DFT results

GGA-PBE run on Ag2Sr9As2S7 [R-3m] finished: energy above competing phases = 22 meV/atom
r2SCAN+U run on Sr3LaCrTc3O12 [P1, triclinic] finished: energy above competing phases = 11 meV/atom
r²SCAN run on Ta3ReS6 [P6322] finished: energy above competing phases = 42 meV/atom, states at Fermi level = 0.03 per eV per atom
r2SCAN+rVV10 run on Tl2PtI2Cl4 [I4/mmm, tetragonal] finished: energy above competing phases = 21 meV/atom